DFT results

r2SCAN+rVV10 run on P-4m2 AlInAs2(112) [zincblende (110)] on I-42d CuInSe2(110), fit 2 (remark: not checked against measurements) finished: valence offset (film less substrate) = -0.24 eV, conduction offset (film less substrate) = 0.88 eV
r2SCAN+rVV10 with HSE06 band edges run on triclinic Te3SeO8(001) covered by tetragonal AgInTe2(110) finished: valence offset (film less substrate) = 2.48 eV, conduction offset (film less substrate) = -0.64 eV